Computed values

We ran r2SCAN meta-GGA on K₂BaIrO₅ (Immm) (under biaxial strain of +1% in the (001) plane, other dimensions fixed) and found that its mean distance to the nearest neighbour is 2.215 Å, its shortest distance from Ir to its first shell of neighbours is 1.942 Å and its longest distance from Ir to its first shell of neighbours is 1.949 Å. We ran r2SCAN meta-GGA on NbCu2 (Cmcm) (on the lattice of VCu2) and found that its mean distance to the nearest neighbour is 2.481 Å and its mean distance from the Nb site to its 12 nearest neighbours is 2.598 Å. When RaN2 (C2/c) (+1.5% biaxial strain in the (010) plane, other dimensions held) is calculated with r2SCAN meta-GGA, the mean distance to the nearest neighbour is 1.737 Å, the shortest distance from Ra to its first shell of neighbours is 2.752 Å and the longest distance from Ra to its first shell of neighbours is 3.153 Å. When Ti2AlC MAX phase (P63/mmc) (-3% uniaxial strain along [1-100], other dimensions held) is calculated with r2SCAN meta-GGA, the mean distance to the nearest neighbour is 2.266 Å, the shortest distance from C to its first shell of neighbours is 2.068 Å and the longest distance from C to its first shell of neighbours is 2.095 Å. We ran GGA-PBEsol on PbGa₂Se₂Te₂ (Cccm) (constrained to the BaGa₂Se₂Te₂ lattice) and found that its mean distance to the nearest neighbour is 2.638 Å and its mean distance from the Pb site to its 8 nearest neighbours is 3.424 Å. We ran r2SCAN meta-GGA on La₂Ir₄GeSi₃ (P4̄m2) (under biaxial strain of -3.6% in the (001) plane, other dimensions fixed) and found that its mean distance to the nearest neighbour is 2.540 Å, its shortest distance from Si to its first shell of neighbours is 2.384 Å and its longest distance from Si to its first shell of neighbours is 2.443 Å. When HfSn₃S₆Se₂ (C2) (constrained to the TiSn₃S₆Se₂ lattice) is calculated with GGA-PBEsol, the mean distance to the nearest neighbour is 2.549 Å and the mean distance from the Hf site to its 6 nearest neighbours is 2.582 Å. When BaAlO₃ (Pm3̄m) (constrained to the BaInO₃ lattice) is calculated with r2SCAN meta-GGA, the mean distance to the nearest neighbour is 2.287 Å and the mean distance from the Al site to its 6 nearest neighbours is 2.112 Å. When Ti3InN (Pm-3m) (+2% biaxial strain in the (001) plane, other dimensions held) is calculated with r2SCAN meta-GGA, the mean distance to the nearest neighbour is 2.290 Å, the shortest distance from Ti to its first shell of neighbours is 2.094 Å and the longest distance from Ti to its first shell of neighbours is 2.136 Å. We ran r2SCAN meta-GGA on Rh₈Ga (I4/mmm) (constrained to the Mn₈Ga lattice) and found that its mean distance to the nearest neighbour is 2.471 Å and its mean distance from the Rh site to its 12 nearest neighbours is 2.487 Å. We ran GGA-PBEsol on IrNi5 (Cmmm) (on the lattice of CoNi5) and found that its mean distance to the nearest neighbour is 2.425 Å and its mean distance from the Ir site to its 12 nearest neighbours is 2.460 Å. When Nb₂RhCu₃Al₂ (P3m1) (constrained to the Hf₂RhCu₃Al₂ lattice) is calculated with r2SCAN meta-GGA, the mean distance to the nearest neighbour is 2.564 Å and the mean distance from the Nb site to its 14 nearest neighbours is 2.923 Å. We ran HSE06+D3 on C7H8N4Te (P21) (-3% biaxial strain in the (010) plane, other dimensions held) and found that its mean distance to the nearest neighbour is 1.206 Å, its shortest distance from C to its first shell of neighbours is 1.081 Å and its longest distance from C to its first shell of neighbours is 1.416 Å. When VMn₂Si (P4/mmm) (under biaxial strain of +3% in the (001) plane, other dimensions fixed) is calculated with GGA-PBEsol, the mean distance to the nearest neighbour is 2.476 Å, the shortest distance from Mn to its first shell of neighbours is 2.476 Å and the longest distance from Mn to its first shell of neighbours is 2.476 Å. When TaSe2 (R-3m) (on the lattice of TaS2) is calculated with rVV10, the mean distance to the nearest neighbour is 2.593 Å and the mean distance from the Se site to its 3 nearest neighbours is 2.594 Å. We ran r2SCAN meta-GGA on HfZr4MoSi4 (P4/m) (on the lattice of HfTi4MoSi4) and found that its mean distance to the nearest neighbour is 2.487 Å and its mean distance from the Zr site to its 6 nearest neighbours is 2.625 Å. When L12 PtNi₃ (Pm3̄m) (applied [110]–[001] shear of +1.2%) is calculated with r2SCAN meta-GGA, the mean distance to the nearest neighbour is 2.552 Å, the shortest distance from Pt to its first shell of neighbours is 2.552 Å and the longest distance from Pt to its first shell of neighbours is 2.573 Å. We ran r2SCAN+D3(BJ) on Sn₂Pt₃S₅Se₅ (P3m1) (constrained to the Ti₂Pt₃S₅Se₅ lattice) and found that its mean distance to the nearest neighbour is 2.495 Å and its mean distance from the Sn site to its 6 nearest neighbours is 2.593 Å. When PdTeI2 (P21/m) (+2.25% shear strain between [100] and [010]) is calculated with r2SCAN+D3(BJ) (remark: doubtful: this method may have relaxed the cell to another structure than the given one), the mean distance to the nearest neighbour is 2.777 Å, the shortest distance from Pd to its first shell of neighbours is 2.607 Å and the longest distance from Pd to its first shell of neighbours is 2.876 Å. When V₃Co₂ (P4/mmm) (constrained to the V₃Ru₂ lattice) is calculated with GGA-PBEsol, the mean distance to the nearest neighbour is 2.563 Å and the mean distance from the Co site to its 8 nearest neighbours is 2.563 Å. We ran r2SCAN meta-GGA on BaSrAu₂S₂H₂ (P4mm) (constrained to the BaSrAu₂S₂F₂ lattice) and found that its mean distance to the nearest neighbour is 2.623 Å and its mean distance from the H site to its 8 nearest neighbours is 2.760 Å. When Ti₄PtS₁₀ (C2/m) (under biaxial strain of +3% in the (001) plane, other dimensions fixed) is calculated with r2SCAN+rVV10, the mean distance to the nearest neighbour is 2.416 Å, the shortest distance from Ti to its first shell of neighbours is 2.409 Å and the longest distance from Ti to its first shell of neighbours is 2.468 Å. When Sr₂MgCd₃ (Cm) (constrained to the Sr₂MgAl₃ lattice) is calculated with r2SCAN meta-GGA, the mean distance to the nearest neighbour is 3.010 Å and the mean distance from the Cd site to its 4 nearest neighbours is 2.884 Å. When 2H-copper(I) chromite (up-up-down-down spin configuration) is calculated with GGA-PBEsol, the mean distance to the nearest neighbour is 1.870 Å.